When ordered Hg0.25Cd0.75In1.25Ga0.75S4 [R3m] is calculated with DFT-r2SCAN, the shear modulus is 24 GPa and the Young's modulus (Y) is 66 GPa.